Simulation summary

Q: What does DFT (PBEsol) give for ordered In$_{0.5}$Al$_{0.5}$P$_{0.5}$As$_{0.5}$ [P222$_{1}$, orthorhombic]?
A: The calculated bandgap is 1.08 eV.

Q: What does DFT-LDA give for ordered Mg$_{0.5}$Zn$_{0.5}$Zr$_{2}$ [P4/mmm, tetragonal]?
A: The calculated bandgap is 0.00 eV.

Task: estimate the HISS result for the (100) surface of In3Al2As4Sb [Imm2] (8.5 Å film).
Answer: calculated bandgap 1.75 eV

Task: estimate the HISS result for a (11$\bar{2}$0) slab of ordered In$_{0.25}$Ga$_{0.5}$Al$_{0.25}$P [P3m1, trigonal] (5.9-Å-thick slab).
Answer: calculated bandgap 2.09 eV

Q: What does MS-PBEl give for a two-dimensional crystal of ZrSnSe$_{4}$ [Cmc2$_{1}$, orthorhombic] (1L nanosheet)?
A: The calculated bandgap is 0.98 eV.

Q: What does DFT (PBEsol) give for BaAu2InBi [I-4m2]?
A: The calculated bandgap is 0.00 eV.

Task: estimate the HSE06 hybrid DFT result for a (100) slab of LaPtGe$_{3}$ [P2/m, monoclinic] (17.0-Å-thick slab).
Answer: calculated bandgap 0.00 eV

Task: estimate the DFT-LDA result for a (100) slab of CaNi$_{2}$P$_{4}$ [Fddd, orthorhombic] (5.1-Å-thick slab).
Answer: calculated bandgap 0.00 eV

Task: estimate the r2SCAN+rVV10 result for Sc2RhZn [Fm-3m].
Answer: calculated bandgap 0.00 eV

Task: estimate the SCAN+rVV10 result for Zr$_{5}$C$_{4}$N [Immm, orthorhombic].
Answer: calculated bandgap 0.00 eV

Q: What does LDA (VWN) give for a sheet of Nb2CSe2 [R-3m] (2 layers)?
A: The calculated bandgap is 0.00 eV.

Task: estimate the HSEsol result for Ba2ZnH6 [Fmmm].
Answer: calculated bandgap 2.48 eV

Q: What does DFT-LDA give for ZrCuSn [P$\bar{6}$m2, hexagonal]?
A: The calculated bandgap is 0.00 eV.

Experiment gives CdS (β) a band gap of 2.5 eV (single crystal).
Q: What does mTASK give for rocksalt CdS [Fm$\bar{3}$m, cubic]?
A: The calculated bandgap is 1.37 eV.

Q: What does HSEsol give for a (101) slab of Sr$_{2}$Cu [I4/mcm, tetragonal] (10.3-Å-thick slab)?
A: The calculated bandgap is 0.00 eV.

Q: What does PBEsol+D3(BJ) give for a (100)-oriented film of CaMgBi (roughly 9 angstroms thick, using the ordered phase's crystallographic axes, outermost calcium atoms replaced by barium)?
A: The calculated bandgap is 0.00 eV.